Calculated properties

With r²SCAN+D3(BJ), we obtain for Zr3NbSe8 (zirconium niobium selenide) in R-3m, no. 166 a formation energy from the elements of -1.38 eV/atom.
With r2SCAN meta-GGA, we obtain for TaRhGe (tantalum rhodium germanide) in Pnma, no. 62 a volume per atom of 15.3 Å3/atom.
With r2SCAN meta-GGA, we obtain for a (10-11)-oriented film of intermetallic Ti3In2 (approx. thickness: 8 Å, orientation: {411} (parent cubic basis), substitution: Cd for outermost In) (remark: doubtful) a vacuum work function of 4.05 eV.
Calculations on a sheet of InSbS3 in C2/m (2 layers) with r²SCAN+D3(BJ)-ATM yield a reciprocal of the direction-averaged inverse hole effective mass of 0.764 m0.
With HSE06+D3(BJ), we obtain for Ta2ZnBr2Cl4 in C2/m (remark: doubtful: it includes the strain energy of another functional's geometry) an energy relative to the composition-weighted average of Ta2ZnBr6 and Ta2ZnCl6 in their C2/m forms of 12.49 meV/atom.
With r²SCAN+SOC, we obtain for a (100)-oriented surface of intermetallic TaMo10 in C2/m, no. 12 (film thickness 11.2 Å) a vacuum work function of 3.75 eV.
With MACE-MPA-0 (machine-learned potential), we obtain for a neutral Rh-on-Na antisite in NaRhSe2 in R-3m (28-atom cell, from the pure elements) an E_f of 2.76 eV.
Calculations on the (001) surface of Sr2Rh3Sb4 in Fmmm (6.6 Å film) with GGA-PBEsol yield an average DOS within approximately ±0.2 eV of the Fermi level of 0.810 states/eV per atom.
With optPBE-vdW, we obtain for a 2D form of MnV2S6 (manganese vanadium sulfide) in C2/m, no. 12 (1L) (remark: doubtful) a magnetic moment of 0.11 Bohr magnetons per atom.
With r²SCAN+SOC, we obtain for a (100)-oriented surface of intermetallic Pd4Cu3In2 in C2/m, no. 12 (film thickness 8.0 Å) a vacuum work function of 4.46 eV.
With DFT-LDA, we obtain for a (110)-oriented surface of intermetallic MgMnAu2 in P4/mmm, no. 123 (film thickness 11.3 Å) a magnetic moment of 1.03 Bohr magnetons per atom.
With GGA-PBEsol, we obtain for Mn5NiS8 in I-4m2 an average DOS within approximately ±0.4 eV of the Fermi level of 0.533 states/eV per atom, a spin polarisation of the electronic states near the Fermi level of -35.88 % and a maximum atom-resolved spin moment of 3.177 μB.
Calculations on a (11-20)-oriented surface of intermetallic MgIr2Zn6 in R-3m, no. 166 (film thickness 3.6 Å) with r2SCAN meta-GGA yield an average nearest-neighbour interatomic distance of 2.520 Å, a slab thickness between the outermost nuclei of 2.530 Å and a minimum atomic pair distance r_min of 2.501 Å.
With r2SCAN meta-GGA, we obtain for B2 ScZn in Pm-3m, no. 221 an average DOS within approximately ±0.4 eV of the Fermi level of 0.746 states/eV per atom.
With GGA-PBEsol, we obtain for the (11-20) surface of Pd3AuSn6 in R-3m (4.4 Å film) a vacuum work function of 4.38 eV.
With GGA-PBEsol, we obtain for Au_Zn (site 3 of 3) in intermetallic Sr2Pd3CuZn4 in P-4m2, no. 115 (x_Au = 25%) an average DOS within approximately ±0.4 eV of the Fermi level of 0.346 states/eV per atom.
Calculations on intermetallic Ti4CuAl in P4/mmm, no. 123 with BEEF-vdW yield an average DOS within approximately ±0.4 eV of the Fermi level of 0.978 states/eV per atom.
With N12, we obtain for the (100) surface of Ag7Al3 in P-1 (7.8 Å film) a vacuum work function of 4.02 eV.
Calculations on intermetallic Ni2CuIn2 in P-3m1, no. 164 with HSE06 hybrid DFT (remark: doubtful: it includes the strain energy of another functional's geometry) yield a formation energy from the elements of -0.08 eV/atom.
With r²SCAN+rVV10, we obtain for Pb5S3Se2 in I4/mmm, no. 139 a reciprocal of the direction-averaged inverse hole effective mass of 0.140 m0.
Calculations on F_N in molybdenum mononitride in Pm-3m, no. 221 (1 out of 12) with PBEsol+D3(BJ)-ATM yield an average DOS within approximately ±0.4 eV of the Fermi level of 0.392 states/eV per atom.
Calculations on Cu substituting for Zn in Cd2HgZnTe4 in Amm2 (1 in 4) with HSE06 hybrid DFT yield a calculated largest eigenvalue gap in the neighborhood of the Fermi level of 1.042 eV and a calculated occupied-unoccupied gap of 0.000 eV.
Calculations on V_Mo[0] (site 2 of 5) in intermetallic WMo14Al in P4/mmm, no. 123 (32-atom host supercell, chemical potentials taken from the elemental phases) with HSE06 hybrid DFT (remark: doubtful: it includes the strain energy of another functional's geometry) yield an E_f of 4.20 eV.
Calculations on H_i[0] in MgCd2SeTe2 in P3m1, no. 156 (periodic cell with 36 atoms) with PBEsol+D3 (remark: doubtful: the moment doesn't fit the electron count, so bands are partly filled on this k-mesh) yield a total magnetization of the cell of 0.778 μB and a maximum atom-resolved spin moment of 0.101 μB.